First-principles data

dissociation of adsorbed CH2C(CH)OH into adsorbed CH2C(CH)O and H on Cu(111) by optB88-vdW//rev-vdW-DF2 (remark: not checked against measurements) => energy of reaction with all species adsorbed separately 0.39 eV
displacement of one H2O from [Mn(H2O)6]²⁺(aq) by NO3⁻(aq) to form [Mn(NO3)(H2O)5]⁺(aq), ligand, in any protonation state: nitrate by ωB97M-V/SMD//B3LYP-D4 with 12 explicit outer waters (remark: this method missed its lab check; the method's mean absolute error on like measurements is 1.8 log units) => log K for binding at 25 °C -0.1, ΔG° of reaction at 25 °C 0.8 kJ mol⁻¹
SrAu2Al2 [P4/nmm, #129], r2SCAN structure by r2SCAN+SOC + Boltzmann transport with a constant relaxation time (remark: the same calculation in r2SCAN missed its lab check on Hall coefficients for a constant mean free path; the mean Hall coefficient's sign depends on the scattering that is assumed; so anisotropic that a polycrystal's value can lie far from the mean) => ordinary Hall effect (OHE) coefficient in a weak a-axis magnetic field at 295 K (negative for electrons) -1.32 ×10⁻¹⁰ m³/C, ordinary Hall resistivity per unit field ρ_H/B at 295 K for weak B along c (negative for electron-like conduction) -0.678 ×10⁻¹⁰ m³/C, orientationally averaged weak-field ordinary Hall coefficient at 295 K -1.10 ×10⁻¹⁰ m³/C
the gas-phase dissociative ionization e⁻ + TiCl3(NEt2) → TiCl3 + NEt2⁺ (rearranged) + 2 e⁻ by B2GP-PLYP-D3(BJ)//ωB97X-D3(BJ) (remark: not checked against measurements) => thermochemical threshold at 0 K 8.50 eV
aluminum (Al) [Fm-3m, #225], unsupported (111) film with a thickness of 1.38 nm, made, 6 atomic layers by PBEsol on rescaled r2SCAN geometries => DOS at E_F 0.446 states/(eV atom)
amorphous form of InGaZnO4, O atom (bonded to 2 In and 2 Zn; 3.49 Å from the defect) at interstitial H (charge -1; as a hydroxyl; nearest metals Zn at 2.4 Å, Ga at 2.6 Å, In at 2.6 Å, In at 2.9 Å and Zn at 3.2 Å) by HSE06 on r2SCAN geometries (remark: such values missed their lab check; a learned potential made the glass; it may ionize in a larger cell; metals trap two of the electrons, and in HSE06 such forms are almost never as stable as charge +1; includes a lasting rearrangement of the glass) => C_Q (e²qQ/h) of ¹⁷O 0.87 MHz
amorphous In-Ga-Zn oxide (In:Ga:Zn = 3:1:2), O atom (bonded to 3 In and 1 Zn; 3.41 Å from the defect) at interstitial H (charge +1; as a hydroxyl; nearest metals In at 2.6 Å, In at 2.6 Å, In at 2.7 Å, In at 3.1 Å and In at 3.3 Å) by HSE06 on r2SCAN geometries (remark: such values missed their lab check; a learned potential made the glass) => C_Q (e²qQ/h) of ¹⁷O 4.29 MHz
bare Cu2O(111), ordered monolayer of the phosphonic acid C4H11O3P (R-PO(OH)2 → RPO3H* + H*, R = butyl, H* on a surface anion), 4.84 molecules per nm², 3 per cell by BEEF-vdW on rev-vdW-DF2 geometries (remark: not checked against measurements; a non-stoichiometric surface may be more stable; not every molecule is bonded to the surface; protons moved, so the layer isn't quite the equation's product; includes a rearrangement of the surface) => ΔE_rxn per molecule (vs uncoated surface + gas, negative if favourable) -1.78 eV
N2O(ads) on Rh(111) by detailed balance with unit sticking on optB88-vdW//rev-vdW-DF2 (remark: the same calculation in rev-vdW-DF2 missed its lab check on binding energies) => base-10 logarithm of the desorption rate constant in s⁻¹ at 200 °C 10.4, base-10 logarithm of the desorption rate constant in s⁻¹ at 300 °C 11.4, base-10 logarithm of the desorption rate constant in s⁻¹ at 400 °C 12.1
amorphous Si3N4 with 4.3×10¹⁴ cm⁻² NH2 and 4.3×10¹⁴ cm⁻² NH, pyridine adsorbed, 1.16 nm² cell by ωB97M-V//r2SCAN+rVV10 (remark: not checked against measurements; one patch of a glass that a learned potential made; the slab has a lower form) => energy of molecular adsorption, with negative values meaning bound -0.72 eV
amorphous oxide with a metal composition of In:Ga:Zn = 1:1:2, Ga atom (bonded to 4 O at 1.80 to 1.92 Å), defect-free, quenched sample 4 by HSE06 on r2SCAN geometries (remark: such values missed their lab check; a learned potential made the glass) => C_Q(⁷¹Ga) 18.2 MHz
Al-doped tetragonal (P42/nmc) Hf0.75Zr0.25O2 with Al on 12.5% of cation sites and compensating vacancies on 3.12% of O sites, stress-free, one quasi-random Hf21Zr7Al4O62 cell by r2SCAN+rVV10 (remark: this method missed its lab check; the tetragonal cell is distorted, and is tetragonal only on average) => tr(ε^S)/3 (static, relative) 39.9, smallest principal component of the clamped static dielectric tensor 18.3, intermediate principal low-frequency dielectric constant at constant strain, ionic plus electronic 26.0, maximum principal value of the clamped static dielectric tensor (constant strain) 75.5
vacancy-compensated Mn-doped Pca2₁ HfO2, Mn on 3.12% of cation sites and vacancies on 1.56% of O sites, stress-free, one quasi-random Hf31MnO63 cell, single domain, axis 1 the long one and 3 along the polarization as counted from fluorite by r2SCAN+rVV10 (remark: not checked against measurements) => e33 piezoelectric coefficient -1.26 C/m2, e31 piezoelectric coefficient -1.43 C/m2, e32 piezoelectric coefficient -1.41 C/m2, e15 piezoelectric coefficient -0.21 C/m2, e24 piezoelectric coefficient 0.60 C/m2
an extra Ba atom in organosilicate glass (SiCOH) with one methyl group to each Si, charge +1, Fermi level at mid-gap, mean over cells' lowest sites by HSE06 on r2SCAN geometries (remark: not checked against measurements; the glass is a bond-switching model) => solution energy with a gas-phase Ba atom as reference -1.87 eV
wurtzite beryllia [P63mc, #186], Be-site Hf by r2SCAN with HSE06 band edges (remark: an unsure finite-size correction; such peaks were too low in GaN) => vertical emission energy for radiative hole capture by the +1 state 4.72 eV
gaseous Sn(OtBu), name: (tert-butoxo)tin by binary-encounter-Bethe (BEB) theory on Hartree-Fock orbitals with an ωB97M-V threshold (remark: not checked against measurements) => electron-impact total ionization cross section (TICS) at 50 eV 15.6 Å², electron-impact total ionization cross section (TICS) at 70 eV 16.3 Å², electron-impact total ionization cross section (TICS) at 100 eV 15.6 Å², electron-impact total ionization cross section (TICS) at 200 eV 12.2 Å², electron-impact total ionization cross section (TICS) at 500 eV 7.11 Å², electron-impact total ionization cross section (TICS) at 1000 eV 4.29 Å²
reaction 1/2 [NiCl2]2(g) + 3/2 SiH4(g) → NiSi(s) + 1/2 SiCl4(g) + 3 H2(g) by RPBE//rev-vdW-DF2 (remark: this method missed its lab check, putting depositions too far uphill) => reaction energy (electronic) -2.94 eV, reaction Gibbs energy at 200 °C with all gaseous species at partial pressures of 1 bar -3.49 eV, reaction Gibbs energy at 300 °C with all gaseous species at partial pressures of 1 bar -3.59 eV, reaction Gibbs energy at 400 °C with all gaseous species at partial pressures of 1 bar -3.69 eV
clean W(110) surface, reaction Hf(NMe2)4 → C8H23HfN4* + H* (by C-H scission; Hf(NMe2)4 = tetrakis(dimethylamido)hafnium) at a full inhibitor layer of iodoethane (bound by EtI → C2H4* + I* + ½ H2; 2.7 per nm²), less one molecule per cell,, 1.48 nm² cell, gas at 10 Pa by transition-state theory on rev-vdW-DF2//r2SCAN+rVV10 (remark: not checked against measurements; the inhibitors move aside, over an unknown barrier; the reference layer relaxed to a lower form; with estimated vibrations) => k_B T² d ln k/dT for the reaction from the adsorbed state at 250 °C 0.66 eV, common logarithm of the forward reaction rate coefficient (per second, from the adsorbed state) at 250 °C 2.2, log10(k_−1/s⁻¹) for the reverse step at 250 °C -0.5, log10 of the fraction of impinging molecules that react at 250 °C -9.8
RuCpEt(CO)2 adsorbed on hydroxylated anatase TiO2(001), with 4.7 terminal OH per nm², coverage 0.78 per nm², intact by rev-vdW-DF2//r2SCAN+rVV10 (remark: not checked against measurements; the real surface's reconstruction is left out) => binding energy to the surface (negative if bound) -0.69 eV
amorphous oxide with a metal composition of In:Ga:Zn = 5:1:3, O atom (bonded to 3 In and 1 Zn; 2.75 Å from the defect) (the higher in coupling of 2 such) at an O vacancy holding one H (charge -1; as H on metal; the missing O was bonded to 2 In, 1 Ga and 1 Zn; nearest metals In at 1.8 Å, In at 1.9 Å, In at 2.7 Å, In at 3.3 Å and Ga at 3.6 Å) by HSE06 on r2SCAN geometries (remark: such values missed their lab check; a learned potential made the glass; it may ionize in a larger cell; metals trap two of the electrons, and in HSE06 such forms are almost never as stable as charge +1) => C_Q (e²qQ/h) of ¹⁷O 1.69 MHz
germanium (Ge), Na at an interstitial site, charge +1, no free-carrier scattering, 1e20 defects/cm³ by HSE06 (partly with r2SCAN force constants) + T-matrix and Boltzmann transport (remark: the same calculation in r2SCAN missed its lab check on dopants that give free carriers) => relative decrease in lattice thermal conductivity κ_L at 300 K 22 %, thermal resistivity increment ΔW (300 K) 4.3 m K/kW
the reaction NH3* + I* → NH2* + HI* on Ni-terminated δ-Ni2Si(100) (axes b < a < c) by optB88-vdW//rev-vdW-DF2 (remark: the same calculation in rev-vdW-DF2 missed its lab check) => activation barrier with respect to the separately adsorbed reactants 1.95 eV
amorphous In-Ga-Zn oxide (In:Ga:Zn = 2:1:3), O atom (bonded to 1 In and 3 Zn at 1.91 to 2.34 Å), defect-free, quenched sample 1 by HSE06 on r2SCAN geometries (remark: such values missed their lab check; a learned potential made the glass) => C_Q (e²qQ/h) of ¹⁷O -2.48 MHz
Ta(CH3)2Cl2_ad on N-term. ε-TaN(10-11) by rev-vdW-DF2 (remark: some starts fell apart, so it may be short-lived) => longest tantalum-chlorine bond length in the adsorbate 2.74 angstrom
Sc-decorated (10-11)[1-210] symmetric tilt grain boundary in hcp Ru, substituting for Ru, 1.52 solute atoms per nm² by LAK + Landauer transport (remark: the same calculation in r2SCAN missed its lab check on pure metals' clean boundaries; may not be converged) => change in specific resistance relative to the clean grain boundary 0.153 fΩ m², areal resistance 0.441 fΩ m², ⟨R⟩, average electron reflection probability 41.8 %, area-normalized Landauer conductance 0.9478 ×10¹⁵ S/m²
CH2NH(a) → CH2N(a) + H(a) on the Si-terminated (10-12) face of TaSi2 by r2SCAN+rVV10//rev-vdW-DF2 (remark: not checked against measurements; the surface itself rearranges) => energy of reaction with all species adsorbed separately -0.20 eV
interstitial S inside the layer in free-standing monolayer GaS by dielectric-dependent range-separated hybrid r2SCAN (remark: one charge is never the lowest in HSE06 (negative U); a charge is only barely stable; such values missed their lab check) => charge-state transition level (+1/0) referenced to the VBM 0.46 eV, charge-state transition level (+1/0) under the CBM 3.83 eV, defect level ε(+1/0) with respect to the vacuum level -6.88 eV
amorphous oxide with a metal composition of In:Ga:Zn = 10:1:1, O atom (bonded to 3 In; 2.95 Å from the defect) at an O vacancy holding one H (charge +1; as H on metal; the missing O was bonded to 4 In; nearest metals In at 2.2 Å, In at 2.2 Å, In at 2.5 Å, In at 3.1 Å and Zn at 3.4 Å) by r2SCAN (remark: such values missed their lab check; a learned potential made the glass) => C_Q (e²qQ/h) of ¹⁷O 4.48 MHz, quadrupolar asymmetry 0.23
amorphous In-Zn oxide (In:Zn = 1:1), O atom (bonded to 2 In and 2 Zn; 3.52 Å from the defect) at interstitial H (charge -1; as H on metal; nearest metals In at 2.0 Å, In at 2.0 Å, Zn at 2.8 Å, In at 2.9 Å and In at 3.8 Å) by LAK on r2SCAN geometries (remark: such values missed their lab check; a learned potential made the glass; usually not the lowest form at this charge) => C_Q (e²qQ/h) of ¹⁷O -1.51 MHz
isolated Ni adatom on Ni(100) by RPBE => shortest distance to an Ni atom at the transition state of the lowest-barrier hop 2.24 angstrom, adatom z coordinate at the saddle point of the easiest hop, with the clean surface's topmost atom at z = 0 1.75 angstrom, Bader partial charge at the lowest-barrier hop's transition state 0.05 e, unsigned Hirshfeld spin moment of the adatom in the transition state for the easiest hop 0.92 μ_B
gaseous Ni(CO)3(thf)⁺, doublet, cation of: tricarbonyl(tetrahydrofuran)nickel by ωB97X-D3(BJ) => zero-point energy E_ZP 3.873 eV
gaseous Se(CF3)⁺, triplet, cation of: (trifluoromethyl)selenium by B2GP-PLYP-D3(BJ)//ωB97X-D3(BJ) (remark: the singlet is spin-contaminated, so the true gap is probably about twice this) => singlet–triplet electronic energy gap (E_S − E_T) 0.46 eV